First-principles data

Crystal, Space group, Case, Theory, Calculated Eg (direct) [eV]
monoclinic Mg6SSe2Te3, Pm, under biaxial strain of +2.4% in the (100) plane, HSE06, 2.861